Simulation summary

Calculations on wolframite-type magnesium molybdate with r2SCAN meta-GGA yield a formation energy of -2.48 eV/atom. In experiments on MgMoO4 (C2/m), the formation enthalpy is -329.9 kcal/mol (298 K). Calculations on monoclinic Ac₅Te₇(101) (C2/m) with r2SCAN+rVV10 yield a work function φ of 3.77 eV. Calculations on orthorhombic NbRhTe₅ (Cmcm) with r2SCAN+rVV10 yield a shear modulus G of 19 GPa and a Young's modulus of 49 GPa. With r2SCAN meta-GGA, we obtain for orthorhombic Mo₂CoB₂ (Immm) a volume per atom of 10.1 Å^3/atom.